formula, space group, case, method, remark, result
luzonite-type InGa3P4, P-43m, -, GFN1-xTB (tight binding), -, "Voigt–Reuss–Hill shear modulus 32.32 GPa; VRH Young's modulus 84.38 GPa; max. Γ phonon freq. (computed cell) 337.9 1/cm; energy of mixing ΔE_mix (reference states: InP and GaP, both in space group F4̄3m) -97.54 meV/atom; Poisson's ratio (Voigt–Reuss–Hill average) 0.305; hardness (Vickers, empirical estimate) 4.880 GPa"
InGaZnO4, R3m, "neutral In vacancy, 28-atom cell", GGA-PBEsol, -, total spin moment per cell 3 μ_B; maximum spin magnetic moment on a single atom 0.442 μ_B
Co₃Ti₃Ge₂Si, "P3, No. 143", "Vac_Ti[0] center, 27-atom simulation cell", GGA-PBEsol, -, mean outward relaxation of the nearest neighbours around the defect -0.026 Å; max. displacement of host atoms 0.513 Å
ZnSn₅O₆, "Pm, No. 6", "2D sheet, thickness of 2 layers", r²SCAN, doubtful, ionization energy 4.40 eV
NbTa₂C₃, "C2/m, No. 12", "(1 0 0) facet, 20.0 Å slab", GGA-PBEsol, -, E_vac − E_F 3.72 eV
ordered In₀.₆₂₅Ga₀.₁₂₅Al₀.₂₅N, "Pm, No. 6", -, MACE-MPA-0 (machine-learned potential), -, "energy of mixing ΔE_mix (reference states: Ga₃AlN₄ and In₃AlN₄, both in space group Pmc21) 8.568 meV/atom"
ordered AlSe₀.₇₅S₀.₂₅, "P3m1, No. 156", "Seᵢ[0] center, 32-atom supercell, elemental reference states", GGA-PBE, doubtful: it includes the strain energy of another functional's geometry, defect formation enthalpy ΔH_f 0.03 eV
TaTiSi₄, "F222, No. 22", "(1 1 0) facet, 4.1 Å slab", r²SCAN, doubtful: it includes the strain energy of another functional's geometry, surface energy 2.05 J m-2
LaNi2As2, P4/nmm, "(100) surface, 8.5 Å film", GGA-PBE, -, E_vac − E_F 3.99 eV
GeSnO4, C2, -, GGA-PBEsol, -, theoretical density 3.537 g/cm3; mean nearest-neighbor separation 1.820 Å; lattice constant a 12.98 Å; unit-cell parameter b 5.204 Å; unit-cell edge length c 9.598 Å; angle β between the conventional lattice vectors a and c 132.3 deg
MgLi₁₁, "P6̄m2, No. 187", "Vac_Li[0] center (site 3 of 6), 48-atom simulation cell", GGA-PBE, -, density of states within about 0.4 eV of the Fermi energy 0.455 states/eV per atom
Lu₂Si₃N₄O₃, "P4̄2₁m, No. 113", "(1 0 0) facet, 7.6 Å slab", GGA-PBE, -, ionization energy 4.48 eV